Hg4Pb2Se3S3 [No. 1] / DFT (r2SCAN) (remark: without LO-TO splitting) / highest zone-center phonon: 266 cm⁻¹
GePbN2O [No. 8] / DFT (PBEsol) (remark: doubtful) / mean electronic relative permittivity: 6.657 / long-wavelength refractive index (mean over directions): 2.580